Calculated properties

| Formula | Case | Theory | Remark | Reaction enthalpy at 298 K [kJ mol⁻¹] |
|---|---|---|---|---|
| gas-phase reaction Al(iPr-amd)(CH3)2 → Al(CH3CH(CH3)NC(CH2)NCH(CH3)CH3)(CH3) + CH4 | iPr-amd: N,N'-diisopropylacetamidinate | r²SCAN+rVV10//PBE0-D3(BJ) | not checked against measurements | 142.2 |